Simulation summary

Mg2Pd3Bi2 (R3m)
functional: r²SCAN
interband ε2 (0.5 eV): 59
interband ε2 (0.75 eV): 22
interband ε2 (1 eV): 9.4
interband ε2 (1.25 eV): 10
interband ε2 (1.5 eV): 11
interband ε2 (2 eV): 16

RhPd3Sb2 (C2/m)
functional: r²SCAN
interband ε2 (0.5 eV): 50
interband ε2 (0.75 eV): 36
interband ε2 (1 eV): 33
interband ε2 (1.25 eV): 34
interband ε2 (1.5 eV): 34
interband ε2 (2 eV): 29

PdGa2Sn (P2_1/m)
functional: r²SCAN
interband ε2 (3 eV): 13
interband ε2 (5 eV): 6.4

ScFeNi2C (P4/mmm)
functional: r²SCAN
interband ε2 (0.5 eV): 37
interband ε2 (0.75 eV): 29
interband ε2 (1 eV): 21
interband ε2 (1.25 eV): 21
interband ε2 (1.5 eV): 23
interband ε2 (2 eV): 16

ZrNiPdAl (P6_3mc)
functional: r²SCAN
interband ε2 (3 eV): 17
interband ε2 (5 eV): 9.7

Ca4Pd3Sb8 (P-4m2)
functional: r2SCAN+rVV10
interband ε2 (3 eV): 3.3
interband ε2 (5 eV): 7.1

Ca2Rh3P3 (Pmmn)
functional: r²SCAN
interband ε2 (3 eV): 9.7
interband ε2 (5 eV): 5.7

La12YAl3 (P4/mmm)
functional: r²SCAN
interband ε2 (0.5 eV): 89
interband ε2 (0.75 eV): 63
interband ε2 (1 eV): 50
interband ε2 (1.25 eV): 45
interband ε2 (1.5 eV): 36
interband ε2 (2 eV): 25

Ba2Cu2As3 (Cmcm)
functional: r2SCAN+rVV10
interband ε2 (3 eV): 11
interband ε2 (5 eV): 7.1

TiFeRhPt (I-4m2)
functional: r²SCAN
interband ε2 (3 eV): 23
interband ε2 (5 eV): 8.2

Ti6C2N (P4_2/mnm)
functional: r²SCAN
interband ε2 (3 eV): 14
interband ε2 (5 eV): 7.4

Ti2Rh2Au (P4/mbm)
functional: r²SCAN
interband ε2 (3 eV): 20
interband ε2 (5 eV): 12

Mn8N (I4/mmm)
functional: r²SCAN
interband ε2 (3 eV): 10
interband ε2 (5 eV): 12

Pd2Pt3Zn2 (C2/m)
functional: r²SCAN
interband ε2 (3 eV): 11
interband ε2 (5 eV): 5.5

MnNi6In (P4/mmm)
functional: r²SCAN
interband ε2 (3 eV): 12
interband ε2 (5 eV): 7.9

Dy4BIBr4 (C2/m)
functional: r2SCAN+rVV10
interband ε2 (0.5 eV): 7.8
interband ε2 (0.75 eV): 1.8
interband ε2 (1 eV): 0.34
interband ε2 (1.25 eV): 1.1
interband ε2 (1.5 eV): 2.4
interband ε2 (2 eV): 3.9